DFT-r2SCAN predicts that AgCu₄Sn (F4̄3m, #216) has a resistivity at 300 K of 12 μΩ cm.

DFT-HSE06 predicts that Ce₂N₂Te (P3̄m1, #164) has a calculated smallest direct gap of 1.075 eV.

DFT-r2SCAN gives ordered LiIn₀.₅Al₀.₅Se₂ (I4̄, #82) a static permittivity of 8.

DSH gives ordered Ga₀.₅Al₀.₅BN₂ (Pm, #6) a calculated smallest direct gap of 6.046 eV.

DFT-PBEsol gives CdPb₅Se₆ (C2/m, #12) an energy of formation of -0.5 eV per atom.

SOGGA11 predicts that CaNiCuSi2 (I-4m2) has an energy of formation of -0.5 eV per atom.

SCAN+rVV10 gives Al₂Se₅ (C2/m, #12) an energy of formation of -0.7 eV per atom.

DFT-HSE06 predicts that MnHfH₆ (R3̄m, #166) has an energy of formation of 0.1 eV per atom.